DFT results

[DFT-r2SCAN] W₂C (ditungsten carbide) [P3̄1m], Sb impurity, Δμi ≤ 0 and vacancy E_f ≥ 0 as the only bounds on the rich limits, no limits from other compounds (remark: this method missed its lab check; this route is in doubt): equilibrium Ea for W-vacancy-assisted diffusion from the ground-state site, W-rich = 3.27 eV, C-rich equilibrium activation enthalpy of diffusion via V_W, with its most stable site as the zero of energy = 3.23 eV